Calculated properties

Cs4Mg2Cd2SbAs3 (space group Fmm2) by hybrid DFT (HSE06) (remark: doubtful: it includes the strain energy of another functional's geometry) => enthalpy of mixing ΔH_mix from the P4̄m2 end members Cs₂MgCdAs₂ and Cs₂MgCdSb₂ 9.145 meV per atom